First-principles data

the gas-phase ligand exchange SiHCl3 + SiH(CH3)3 → SiH2Cl2 + SiCl(CH3)3; CCSD(T)//ωB97X-D3(BJ) (remark: not checked against measurements); ΔH_r(T = 298 K): -20.4 kJ/mol
gas-phase ligand exchange Si(CH3)3(N(CH3)2) + BH3 → SiH(CH3)3 + BH2N(CH3)2; PBE0-D3(BJ)//ωB97X-D3(BJ) (remark: not checked against measurements); ΔH_r(T = 298 K): -116.8 kJ/mol
gas-phase reaction W(OtBu)5 → W(OH)(OtBu)4 + Me2C=CH2; r2SCAN-D4//PBE0-D3(BJ) (remark: not checked against measurements); 298 K reaction enthalpy: 47.3 kJ/mol
gas-phase reaction cyclo[CH2CH2CH2CH2CHCH] → cyclo[CCHCH2CH2CH2CH] + H2; CCSD(T)//PBE0-D3(BJ) (remark: not checked against measurements); ΔH_r(T = 298 K): 286.3 kJ/mol
exchange reaction Ta(CH3)3Cl2(g) + AlH3(g) → TaH(CH3)3Cl(g) + AlH2Cl(g); CCSD(T)//ωB97X-D3(BJ) (remark: not checked against measurements); ΔH_r(T = 298 K): 20.1 kJ/mol
abstraction reaction NiCl2 + SiH3 → NiCl + SiH3Cl in the gas phase; r2SCAN-D4//ωB97X-D3(BJ) (remark: the same calculation in ωB97M-V missed its lab check on transition metals' reaction enthalpies); ΔH_r(T = 298 K): -42.0 kJ/mol
gas-phase reaction CH3NNH → CH3NN + H; PBE0-D3(BJ) (remark: not checked against measurements); ΔH_r(T = 298 K): 261.4 kJ/mol; ΔrS at 298 K, 1 bar: 122 J/(mol K)
gas-phase reaction Al(CH3)3 + Si(OH)(OSiH3)3 → Al(OSi(OSiH3)3)(CH3)2 + CH4, second reactant: a molecular model of a lone silanol; surface modeled: silica; r2SCAN-D4//ωB97X-D3(BJ) (remark: not checked against measurements; the new group bends back onto the metal, which a surface may not allow); ΔH_r(T = 298 K): -186.2 kJ/mol
gas-phase protolysis Ta((CH3)3CN)(N(CH3)2)3 + HCl → Ta((CH3)3CN)(N(CH3)2)2Cl + HN(CH3)2; ωB97M-V//ωB97X-D3(BJ) (remark: this method missed its lab check on transition metals' reaction enthalpies); ΔH_r(T = 298 K): -91.1 kJ/mol; ΔG_r at 1 bar and 100 °C: -103.5 kJ/mol; ΔG_r at 1 bar and 200 °C: -106.9 kJ/mol; ΔG_r at 1 bar and 300 °C: -110.1 kJ/mol; ΔG_r at 1 bar and 400 °C: -113.1 kJ/mol
the gas-phase silylation MoO2Br2 + SiH4 → MoO2(SiH3)Br + HBr; PBE0-D3(BJ)//ωB97X-D3(BJ) (remark: not checked against measurements; a species has a lower, rearranged form); ΔH_r(T = 298 K): 111.8 kJ/mol
gas-phase reaction In(OMe)3 + NH3 → In(NH2)(OMe)2 + MeOH; PBE0-D3(BJ) (remark: not checked against measurements); 298 K reaction enthalpy: 7.1 kJ/mol; molar reaction entropy Δ_rS_m at 298 K and 1 bar: 19 J/(mol K)
gas-phase reaction Cu(hfac)(vtms) + NH3 → Cu(NH2)(vtms) + Hhfac, hfac: hexafluoroacetylacetonato, vtms: vinyltrimethylsilane; ωB97M-V//PBE0-D3(BJ) (remark: not checked against measurements); 298 K reaction enthalpy: 151.3 kJ/mol; G(products) − G(reactants) at 298 K and 1 bar: 136 kJ/mol; G(products) − G(reactants) at 500 K and 1 bar: 124 kJ/mol; G(products) − G(reactants) at 700 K and 1 bar: 110 kJ/mol
gas-phase reaction Al(CH3)BrCl → AlCl + CH3Br; optB88-vdW//PBE0-D3(BJ) (remark: not checked against measurements); ΔH_r(T = 298 K): 260.7 kJ/mol
gas-phase reaction MoOCl2 → MoCl2 + O; RPBE//PBE0-D3(BJ) (remark: not checked against measurements); ΔH_r(T = 298 K): 673.9 kJ/mol
gas-phase reaction SeMe2 + H2O → SeMe(OH) + CH4; ωB97M(2)//PBE0-D3(BJ) (remark: not checked against measurements); 298 K reaction enthalpy: 47.5 kJ/mol
exchange reaction AlCl3(g) + AlH(CH3)2(g) → AlHCl2(g) + Al(CH3)2Cl(g); PBE0-D3(BJ)//ωB97X-D3(BJ) (remark: not checked against measurements); ΔH_r(T = 298 K): -27.9 kJ/mol